| compound | space group | system | method | remark | result |
|---|---|---|---|---|---|
| Ruddlesden-Popper Sr2SnO4 | I4/mmm | -1.2% biaxial strain in the (100) plane | SevenNet-0 (machine-learned potential) | - | strain-induced change in total energy 3.543 meV/atom; average in-plane stress (tensile positive) -3.125 GPa |
| Ti₄N₄SO | Cm | applied [100]–[010] shear of +4.5% | MACE-MPA-0+D3(BJ) (machine-learned potential) | - | strain-induced change in total energy 1.520 meV/atom; τ 0.650 GPa |
| Pt2CuAl | P4/mmm | +3.6% uniaxial strain along [001] | EAM (force field) | doubtful: it relaxed to a cell whose proportions differ from the given one's by over 8% | strain-induced change in total energy 6.786 meV/atom; uniaxial stress (tension positive) 4.429 GPa |
| niobium dioxide | I4₁/amd | +1.5% strain applied along the [001] axis | MACE-MPA-0 (machine-learned potential) | - | strain-induced change in total energy 1.475 meV/atom; uniaxial stress (tension positive) 2.538 GPa |
| copper(II) chloride | - | two-dimensional structure, both in-plane lattice constants changed by +0.5% | CHGNet 0.3.0 (machine-learned potential) | - | strain-induced change in total energy 0.202 meV/atom; average in-plane stress (tensile positive) 0.167 N/m |
| SnGe3Si2N8 | Pm | +1.6% biaxial strain in the (001) plane | DFT (PBEsol) | doubtful | strain-induced change in total energy 5.445 meV/atom |
| AlInP₂ | P4̄m2 | +1% strain along [001], no Poisson relaxation | PBEsol+D3(BJ) | - | strain-induced change in total energy 0.778 meV/atom; uniaxial stress (tension positive) 1.079 GPa |
| ZnSiSb₂ | P3m1 | +1.2% strain applied along the [0001] axis | SevenNet-0 (machine-learned potential) | - | strain-induced change in total energy 0.708 meV/atom; uniaxial stress (tension positive) 0.664 GPa |
| lithium iron phosphate | Pnma | (100)-plane biaxial strain: +1.6%, cell clamped out of plane | PET-OMat-S (machine-learned potential) | not the ground state | strain-induced change in total energy 3.359 meV/atom; average in-plane stress (tensile positive) 3.020 GPa |
| tistarite (titanium(III) oxide) | - | +1.5% strain applied along the [0001] axis | MACE-MPA-0 (machine-learned potential) | - | strain-induced change in total energy 1.021 meV/atom; uniaxial stress (tension positive) 2.130 GPa |
| wurtzite ZnO | P63mc | +2.4% uniaxial strain along [0001] | CHGNet 0.3.0 (machine-learned potential) | - | strain-induced change in total energy 2.657 meV/atom; uniaxial stress (tension positive) 2.938 GPa |
| GaInCu₂O₄ | P2/m | -3% strain applied along the [100] axis | revPBE+D3(BJ) | - | strain-induced change in total energy 5.728 meV/atom; uniaxial stress (tension positive) -4.825 GPa |
| HfZrTiSiO8 | I-4m2 | -0.8% biaxial strain in the (001) plane | CHGNet 0.3.0 (machine-learned potential) | - | strain-induced change in total energy 1.491 meV/atom; average in-plane stress (tensile positive) -2.588 GPa |
| CSi3 | R3m | +2.4% biaxial strain in the (0001) plane, other dimensions held | DFT (PBEsol) | doubtful | strain-induced change in total energy 9.657 meV/atom |
| niobium pentoxide | Cmmm | +1.6% strain along [100], no Poisson relaxation | DFT (PBEsol) | - | strain-induced change in total energy 3.570 meV/atom; uniaxial stress (tension positive) 5.376 GPa |
| Pt₃TeSSe₄ | - | two-dimensional structure, +1.6% uniaxial strain along the shortest lattice vector, other dimensions fixed | DFT (PBE) | - | strain-induced change in total energy 2.022 meV/atom; in-plane uniaxial stress (+ tensile, − compressive) 1.107 N/m |
| HgCdSSe | R3m | -1.5% strain applied along the [0001] axis | Stillinger-Weber (force field) | - | strain-induced change in total energy 1.525 meV/atom; uniaxial stress (tension positive) -1.228 GPa |
| Ti₃ZrSi₄ | Pm | biaxially strained by +3.6% in the (001) plane | PET-OMAD-S (machine-learned potential) | - | strain-induced change in total energy 30.96 meV/atom; average in-plane stress (tensile positive) 8.626 GPa |
| Co₄NbTa | R3̄m | biaxially strained by +4.5% in the (0001) plane | MACE-MPA-0 (machine-learned potential) | - | strain-induced change in total energy 49.55 meV/atom; average in-plane stress (tensile positive) 13.22 GPa |
| ZnMgS₂ | Cm | biaxially strained by +1.2% in the (001) plane | MACE-MPA-0 (machine-learned potential) | - | strain-induced change in total energy 2.162 meV/atom; average in-plane stress (tensile positive) 1.310 GPa |
| MgHf2O5 | Cmcm | -2.4% uniaxial strain along [010] | DFT (PBEsol) | - | strain-induced change in total energy 4.963 meV/atom; uniaxial stress (tension positive) -4.865 GPa |
| MoSeTe | - | two-dimensional structure, both in-plane lattice constants changed by +4.8% | r2SCAN meta-GGA | - | strain-induced change in total energy 55.73 meV/atom; average in-plane stress (tensile positive) 4.993 N/m |
| YSc2InN4 | I4/mmm | +2.25% uniaxial strain along [100], other dimensions held | DFT (PBEsol) | - | strain-induced change in total energy 5.864 meV/atom; uniaxial stress (tension positive) 6.699 GPa |
| Al2PAs | R3m | -2.4% biaxial strain in the (0001) plane | DFT (PBEsol) | - | strain-induced change in total energy 13.96 meV/atom; average in-plane stress (tensile positive) -4.417 GPa |
| CdPbSSe | R3m | +2% strain along [0001], no Poisson relaxation | MACE-MPA-0 (machine-learned potential) | - | strain-induced change in total energy 2.143 meV/atom; uniaxial stress (tension positive) 1.330 GPa |
| layered perovskite Ti₃La₂Li₂O₁₀ | - | biaxially strained by -0.75% in the (110) plane | PET-OMat-S+D3(BJ) (machine-learned potential) | - | strain-induced change in total energy 0.920 meV/atom; average in-plane stress (tensile positive) -1.661 GPa |
| Li2IrReO6 | R3 | +2% biaxial strain in the (0001) plane | DFT (PBEsol) | - | strain-induced change in total energy 4.318 meV/atom; average in-plane stress (tensile positive) 3.750 GPa |
| Nb₂TaN₃ | Pmn2₁ | biaxially strained by -1.6% in the (001) plane | PET-OMAD-S (machine-learned potential) | - | strain-induced change in total energy 11.67 meV/atom; average in-plane stress (tensile positive) -11.23 GPa |
| wurtzite AlN | P63mc | -1.5% uniaxial strain along [11-20] | DFT (PBE) | - | strain-induced change in total energy 2.494 meV/atom; uniaxial stress (tension positive) -4.971 GPa |
| MoWO₆ | Cmm2 | -1.5% strain applied along the [001] axis | DFT (PBE) | - | strain-induced change in total energy 0.772 meV/atom; uniaxial stress (tension positive) -1.021 GPa |
| In3GaS6 | R3 | +3% biaxial strain in the (0001) plane | DFT (PBEsol) | - | strain-induced change in total energy 17.18 meV/atom; average in-plane stress (tensile positive) 4.418 GPa |
| MgSiPAs | R3m | biaxially strained by +1.5% in the (0001) plane | PET-MAD-S 1.6 (machine-learned potential) | - | strain-induced change in total energy 3.413 meV/atom; average in-plane stress (tensile positive) 1.566 GPa |